Simulation summary

Task: estimate the r2SCAN+rVV10 result for orthorhombic Ni5TaPoSe (010) in Cmmm (no spin).
Answer: work function 4.1 eV

Task: estimate the r²SCAN result for monoclinic La3O7 in Cm.
Answer: energy of formation -2.7 eV/atom